At the transition-state theory on rev-vdW-DF2//r2SCAN+rVV10 (no better than guessing on published processes) level, the initial uptake of HfCl4 after the inhibitor acetic acid (100 Pa; a full layer wherever it stays) on bare Cu(111) vs. AlN(0001) with θ(NH2) = 0.75 and θ(NH3) = 0.25 per top Al atom (precursor at 10 Pa) (remark: this method missed its lab check on sticking probabilities; first steps on ideal surfaces, not a film's selectivity; the limits are for a further step that takes 1 s or no time; this approach missed its lab check on selectivity; uptake on Cu(111) is rough) shows a lower limit of log10 of the uptake rate on Cu(111) over that on AlN (350 °C) of -8.9 and a upper limit of log10 of the uptake rate on Cu(111) over that on AlN (350 °C) of 2.1.